According to harmonic transition-state theory on rev-vdW-DF2, the reaction HI* + F* → HF* + I* on Ru(0001) precovered with 11.8 F per nm² (1.02 nm² cell) (remark: this method missed its lab check on clean surfaces' barriers; an adsorbed state may be short-lived; the barrier may be far too high, as the top wasn't joined to the reactant; a lower path, on which other bonds change too, may exist; no saddle, as the path falls straight to the products) has a log10 of the reverse reaction rate per site in s⁻¹ at unit coverages and 300 °C of -7.3.
According to harmonic transition-state theory on r2SCAN+rVV10//rev-vdW-DF2, H2* → 2 H* on Rh(211) with 2.2 nm⁻² of preadsorbed MeCp (lateral cell area: 1.78 nm²) (remark: the same calculation in rev-vdW-DF2 missed its lab check on clean surfaces' barriers; no saddle, as the path falls straight to the products; the slab's lower magnetic state isn't used) has a log10 of the reverse reaction rate per site in s⁻¹ at unit coverages and 300 °C of 7.4.
At the harmonic transition-state theory on RPBE//rev-vdW-DF2 level, the dissociation of adsorbed cyclopentadienylaluminium dichloride into adsorbed AlCl2 and adsorbed cyclopentadienyl on the (110) surface of Al/Ru-terminated RuAl (remark: a lower minimum than the products' lies just after the saddle) shows a log10 of the reverse reaction rate per site in s⁻¹ at unit coverages and 300 °C of 8.8.
At the harmonic transition-state theory on rev-vdW-DF2 level, loss of the cyclic C(CH2)CHCHCHCH ligand from adsorbed Ir(cyclo-C(CH2)CHCHCHCH) to the Ir(100) surface, leaving Ir* (remark: this method missed its lab check on barriers) shows a log10 of the reverse reaction rate per site in s⁻¹ at unit coverages and 300 °C of 0.5.